Compound	Space group	System	Theory	Volume [Å³ per atom]
Nb4Mo3Ru	Pmmm	-	DFT-HSE06	16.2
Sn2GeSTe2	P3m1	at 8 GPa	DFT-PBEsol	23.7